Calculated properties

Crystal & Symmetry & Case & Method & Remark & Result \\
\hline
SiC (silicon carbide) & Cm & - & DFT (PBEsol) & - & density of states within about 0.2 eV of the Fermi level 0.141 states/eV per atom \\
Ti & P6/mmm & +1% uniaxial strain along [11-20] & DFT (PBE) & - & density of states within about 0.2 eV of the Fermi level 0.983 states/eV per atom; mean Fermi velocity 2.150 10⁵ m/s; energy relative to the unstrained cell 0.829 meV/atom; uniaxial stress, positive in tension 1.557 GPa \\
MoN₂Nb & P-6m2 & - & r2SCAN meta-GGA & - & density of states within about 0.2 eV of the Fermi level 0.474 states/eV per atom; mean Fermi velocity 3.812 10⁵ m/s \\
As₄Mo₅ & I4/m & +1.12% shear strain between [100] and [001] & DFT (PBEsol) & - & density of states within about 0.2 eV of the Fermi level 0.469 states/eV per atom; energy relative to the unstrained cell 0.691 meV/atom; shear stress 1.186 GPa \\
Al₄MoTi & Amm2 & +2% biaxial strain in the (010) plane & RPBE & - & density of states within about 0.2 eV of the Fermi level 0.645 states/eV per atom \\
TaN (tantalum mononitride) & P6₃/mmc & - & r2SCAN meta-GGA & - & density of states within about 0.2 eV of the Fermi level 0.239 states/eV per atom; mean Fermi velocity 5.065 10⁵ m/s \\
Ge₂TiV & Pmmm & at 1.5 GPa & LDA (VWN) & - & density of states within about 0.2 eV of the Fermi level 0.724 states/eV per atom \\
CoSi₂ (cobalt disilicide) & I4/mmm & - & DFT (PBE) & - & density of states within about 0.2 eV of the Fermi level 0.363 states/eV per atom; mean Fermi velocity 5.764 10⁵ m/s; energy relative to the fluorite structure 353.2 meV/atom \\
AgCu₂Ni & R3m & +2% uniaxial strain along [0001], other dimensions held & DFT (PBE) & - & density of states within about 0.2 eV of the Fermi level 0.587 states/eV per atom; mean Fermi velocity 5.084 10⁵ m/s; energy relative to the unstrained cell 3.258 meV/atom; uniaxial stress, positive in tension 4.013 GPa \\
WP (tungsten phosphide) & P-6m2 & - & DFT (PBEsol) & - & density of states within about 0.2 eV of the Fermi level 0.384 states/eV per atom; mean Fermi velocity 6.815 10⁵ m/s \\
AgBSe₂ & Cm & at 5 GPa & optB88-vdW & - & density of states within about 0.2 eV of the Fermi level 0.355 states/eV per atom; mean Fermi velocity 3.970 10⁵ m/s \\
Cu₃Mg & Cmmm & - & AM05 & - & density of states within about 0.2 eV of the Fermi level 0.307 states/eV per atom; mean Fermi velocity 9.222 10⁵ m/s \\
CoRuSi₄ & R-3m & at 20 GPa & r2SCAN meta-GGA & doubtful: the average over energy may be far from the value at the Fermi level itself, and can even change the other way & density of states within about 0.2 eV of the Fermi level 0.270 states/eV per atom \\
Ca₂FeNbO₆ & Pmm2 & - & DFT (PBE) & - & density of states within about 0.2 eV of the Fermi level 0.215 states/eV per atom; spin polarisation near the Fermi level -43.19 %; largest spin moment on one atom 3.356 μB \\
HfN₃TiZr & P3m1 & on the lattice of HfZrVN3 & AM05 & - & density of states within about 0.2 eV of the Fermi level 0.313 states/eV per atom \\
CdPbTi₂ & Pmmm & +1.5% biaxial strain in the (001) plane & WC & - & density of states within about 0.2 eV of the Fermi level 0.849 states/eV per atom; mean Fermi velocity 3.148 10⁵ m/s; energy relative to the unstrained cell 4.822 meV/atom; mean in-plane stress, positive in tension 2.636 GPa \\
AsNb₂P & Imm2 & +2% biaxial strain in the (100) plane & DFT (PBEsol) & - & density of states within about 0.2 eV of the Fermi level 0.190 states/eV per atom; energy relative to the unstrained cell 11.60 meV/atom; mean in-plane stress, positive in tension 5.785 GPa \\
C15 ScAl2 & Fd-3m & +3% biaxial strain in the (001) plane & WC & - & density of states within about 0.2 eV of the Fermi level 0.629 states/eV per atom; energy relative to the unstrained cell 20.73 meV/atom; mean in-plane stress, positive in tension 5.778 GPa \\
CuTh₂ & I4/mcm & on the lattice of Th2Au & DFT (PBEsol) & - & density of states within about 0.2 eV of the Fermi level 1.250 states/eV per atom \\
MoTi & Cmmm & +2% uniaxial strain along [001] & DFT (PBE) & - & density of states within about 0.2 eV of the Fermi level 1.342 states/eV per atom; mean Fermi velocity 4.090 10⁵ m/s; energy relative to the unstrained cell 3.386 meV/atom; uniaxial stress, positive in tension 2.478 GPa \\
PtBi₂ (platinum dibismuthide) & P31m & -3% biaxial strain in the (0001) plane & DFT (PBE) & - & density of states within about 0.2 eV of the Fermi level 0.345 states/eV per atom; mean in-plane stress, positive in tension -3.181 GPa \\
NiS₂Se₂Ti₂ & Cm & -2% uniaxial strain along [100] & GFN1-xTB (tight binding) & doubtful: it relaxed to a cell whose proportions differ from the given one's by over 8% & density of states within about 0.2 eV of the Fermi level 1.741 states/eV per atom; energy relative to the unstrained cell 0.920 meV/atom; uniaxial stress, positive in tension -1.146 GPa \\
BiBrHgZn & P3m1 & on the lattice of HgZnBiI & DFT (PBEsol) & - & density of states within about 0.2 eV of the Fermi level 0.214 states/eV per atom; mean Fermi velocity 3.338 10⁵ m/s \\
NbS₈Ta₃ & - & 2D slab, +2% biaxial strain in its plane & r2SCAN meta-GGA & - & density of states within about 0.2 eV of the Fermi level 0.619 states/eV per atom; energy relative to the unstrained cell 13.29 meV/atom; mean in-plane stress, positive in tension 3.159 N/m \\
HfZr2Nb2N5 & R3m & - & r2SCAN meta-GGA & - & density of states within about 0.2 eV of the Fermi level 0.340 states/eV per atom \\
B2 MgGd & Pm-3m & - & DFT (PBEsol) & doubtful & density of states within about 0.2 eV of the Fermi level 1.178 states/eV per atom; spin polarisation near the Fermi level -15.23 % \\
Cu₃Ni₃Sb₂ & P-4m2 & - & BLYP & - & density of states within about 0.2 eV of the Fermi level 0.501 states/eV per atom \\
PtTe₄V & P2/m & +1.5% uniaxial strain along [001] & DFT (PBE) & - & density of states within about 0.2 eV of the Fermi level 0.561 states/eV per atom; spin polarisation near the Fermi level 43.69 %; largest spin moment on one atom 1.546 μB \\
simple cubic silicon & - & - & r2SCAN meta-GGA & - & density of states within about 0.2 eV of the Fermi level 0.400 states/eV per atom; mean Fermi velocity 13.73 10⁵ m/s \\
CrMnTe2 & Pmma & started as Pmc21 & r2SCAN meta-GGA & doubtful: it relaxed to a cell whose proportions differ from the given one's by over 8% & density of states within about 0.2 eV of the Fermi level 0.419 states/eV per atom; spin polarisation near the Fermi level 54.39 %; largest spin moment on one atom 4.398 μB \\
Ag₃Co₃Sn₂ & R3m & - & WC & - & density of states within about 0.2 eV of the Fermi level 0.815 states/eV per atom; spin polarisation near the Fermi level -48.12 %; largest spin moment on one atom 1.536 μB \\
CuAlO₂ (cuprous aluminate) & P3m1 & - & PBE+U & doubtful & density of states within about 0.2 eV of the Fermi level 0.152 states/eV per atom \\